Computed values

We ran r2SCAN on HSE06 geometries on substitutional silver on the hafnium site in HfZrO₄ (HZO) (Pc, monoclinic) (polar orthorhombic phase, Hf and Zr in alternate (001) planes, charge 0, spin 1/2, about C1 symmetry, nucleus: Zr with 7 O at 2.02 to 2.27 Å, 2.1 Å from the atom with the most spin) (remark: not checked against measurements; the sign means little, as η is near 1) and found that its quadrupolar coupling constant of ⁹¹Zr is -29.8 MHz.
We ran DD-PBE0 on HSE06 geometries on substitutional scandium on the zirconium site complexed with an oxygen vacancy in monoclinic zirconium dioxide (P2₁/c, monoclinic) (charge +2, spin 1/2, on the O site with 3 Zr at a mean 2.09 Å, about C1 symmetry, nucleus: Zr with 7 O at 2.05 to 2.36 Å, 2.36 Å from the atom with the most spin) and found that its quadrupolar coupling constant of ⁹¹Zr is -37.9 MHz and its Voronoi spin population of the atom is -0.009 electrons.
When substitutional zirconium on the aluminum site complexed with a nitrogen vacancy in AlN (aluminum nitride) (charge +1, spin 1/2, about Cs symmetry, nucleus: Zr with 4 N at 2.04 to 2.79 Å, part of the defect and with the most spin) is calculated with DFT-HSE06 (remark: not checked against measurements), the quadrupolar coupling constant of ⁹¹Zr is -28.4 MHz and the asymmetry of the EFG tensor is 0.60.
When La on Zr's site next to interstitial H in ZrSiO4 (I41/amd) (charge +1, spin 1/2, about C1 symmetry, nucleus: Zr with 8 O at 2.06 to 2.30 Å, 2.22 Å from the atom with the most spin) is calculated with DD-PBE0 on HSE06 geometries (remark: this charge is never the stable one), the quadrupolar coupling constant of ⁹¹Zr is -23.1 MHz and the Voronoi spin population of the atom is -0.014 electrons.
When substitutional chlorine on the oxygen site complexed with substitutional zirconium on the aluminum site in α-aluminum oxide (R3̄c, rhombohedral) (charge +1, spin 1/2, about C1 symmetry, nucleus: Zr with 5 O at 2.01 to 2.27 Å and 1 Cl at 2.39 Å, part of the defect and with the most spin) is calculated with DD-PBE0 on HSE06 geometries (remark: not checked against measurements), the quadrupolar coupling constant of ⁹¹Zr is -72.6 MHz.
We ran PBEsol on HSE06 geometries on substitutional zirconium on the silicon site complexed with the oxygen self-interstitial in α-quartz silicon dioxide (P3₂21, trigonal) (charge -1, spin 1/2, about C1 symmetry, nucleus: Zr with 5 O at 1.95 to 2.06 Å, part of the defect, 2.06 Å from the atom with the most spin) and found that its quadrupolar coupling constant of ⁹¹Zr is -35.2 MHz and its Voronoi spin population of the atom is -0.013 electrons.